Computed values

When VW3Rh8 in C2/m is calculated with GGA-PBEsol (remark: doubtful: it relaxed to a cell whose proportions differ from the given one's by over 8%), the bulk modulus is 285 GPa.